Crystal  Space group  Case  Theory  net unpaired spin on all gallium atoms combined [electrons]  net unpaired spin on all indium atoms combined [electrons]  net unpaired spin on all oxygen atoms combined [electrons]  net unpaired spin on all zinc atoms combined [electrons]
InGaZnO4 (indium gallium zinc oxide)  P2/m  oxygen–indium divacancy (V_O–V_In), Ga and Zn ordered in rows, charge 0, spin 1/2, on the In site with 6 O at a mean 2.19 Å and the O site with 3 In and 1 Zn at a mean 2.12 Å, about Cs symmetry  DFT-HSE06  0.00  -0.01  1.00  0.01